At the r2SCAN level, an O atom (bonded to 3 In and 1 Zn; 3.99 Å from the defect) at interstitial H (charge -1; as a hydroxyl; nearest metals Ga at 2.4 Å, Zn at 2.5 Å, Zn at 2.5 Å, Zn at 2.9 Å and Ga at 3.1 Å) in low-density amorphous structure of InGaZnO4 at 5.53 grams per cubic centimetre (remark: such values missed their lab check; a learned potential made the glass; it may ionize in a larger cell; metals trap two of the electrons, and in HSE06 such forms are almost never as stable as charge +1; includes a lasting rearrangement of the glass) shows a nuclear quadrupole coupling constant C_Q of ¹⁷O of 2.16 MHz and an electric field gradient asymmetry parameter of 0.59.